First-principles data

Task: estimate the r2SCAN result for TiVSi2 [Pmmm] (+3.6% shear strain between [100] and [010]).
Answer: DOS within ~0.2 eV of EF 0.635 states/eV per atom, mean carrier speed at the Fermi energy 4.146 10⁵ m/s, strain energy 9.509 meV atom⁻¹ and tangential stress 6.327 GPa

Q: What does PBEsol give for Nb6BiSb [Pm-3, #200] (-1.5% isotropic strain within the (001) plane) (remark: doubtful)?
A: The DOS within ~0.2 eV of EF is 0.441 states/eV per atom.

Q: What does TPSS give for ordered Nb0.5Ta0.5 [P4/mmm, #123]?
A: The DOS within ~0.2 eV of EF is 1.171 states/eV per atom and the mean carrier speed at the Fermi energy is 5.508 10⁵ m/s.

Task: estimate the PBEsol result for Ti2SiTe6 [C2/m, #12] (-1% isotropic strain within the (001) plane).
Answer: DOS within ~0.2 eV of EF 0.461 states/eV per atom

Q: What does r²SCAN+SOC give for Ga2NP [P3m1, #156] (+2.4% strain along [0001], no Poisson relaxation)?
A: The DOS within ~0.2 eV of EF is 0.072 states/eV per atom.

Task: estimate the PBE result for ordered Hf0.5Zr1.5CN [Pmm2, #25] (lattice fixed to that of HfTi3C2N2).
Answer: DOS within ~0.2 eV of EF 0.170 states/eV per atom

Q: What does PBEsol give for Ga2AsBi [P-4m2, #115]?
A: The DOS within ~0.2 eV of EF is 0.413 states/eV per atom and the mean carrier speed at the Fermi energy is 10.10 10⁵ m/s.

Task: estimate the r2SCAN result for Ti4VN5 [R-3m, #166] (+1.5% isotropic strain within the (11-20) plane).
Answer: DOS within ~0.2 eV of EF 0.472 states/eV per atom, strain energy 7.475 meV atom⁻¹ and direction-averaged in-plane stress σip (positive for tension) 8.912 GPa